Calculated properties

1. CsTa6S8 (P-6): DFT-PBEsol volume per atom 18 Å3/atom